Calculated properties

Crystal & Space group & Case & Functional & Remark & ΔE_sub [eV] \\
\hline
VHf2TaC4 & R-3m & substitutional Nb impurity at the Hf site (Nb_Hf), 1 in 8 & MS-PBEl & doubtful: it includes the strain energy of another functional's geometry & 0.88 \\
Au4Cu4Ge & I4/mmm & substitutional Cd impurity at the Au site (Cd_Au), 1 in 12 & r²SCAN & - & -0.05 \\